First-principles data

Crystal & System & Theory & Remark & Substitution energy E_sub [eV] \\
\hline
NiAs-type SnCu & Ga replacing Cu (Ga_Cu), 1 of 16 replaced & r2SCAN+SOC & doubtful: it includes the strain energy of another functional's geometry & 0.29 \\
chalcopyrite ZnSnSb2 & Nb replacing Sn (Nb_Sn), 1 of 8 replaced & DFT (r2SCAN) & doubtful & 1.52 \\